Computed values

Compound & System & Method & Result \\
\hline
reactant complex of the gas-phase protolysis NiH(tmeda)Cl + H2 → NiH2(tmeda) + HCl & triplet; tmeda: tetramethylethylenediamine & ωB97X-D3(BJ) & H-Cl distance (bond that the reaction forms) 2.90 Å; H-Cl Mayer bond order (bond that the reaction forms) 0.00 \\
the transition state of the gas-phase protolysis SiHCl3 + PH3 → PH2SiHCl2 + HCl & singlet path & ωB97X-D3(BJ) & H-Cl distance (forming bond) 1.78 Å; H-Cl Mayer bond order (forming bond) 0.28 \\